HSE06 run on tetragonal TiNi2Si2 (P4/mbm), fixed MoNi2Si2 cell finished: density of states within about 0.2 eV of the Fermi level = 0.335 states/eV per atom, spin polarisation near the Fermi level = -9.72 %
vdW-DF2 run on tetragonal LaAlGe (lanthanum aluminum germanide) (I4_1md) finished: density of states within about 0.2 eV of the Fermi level = 0.199 states/eV per atom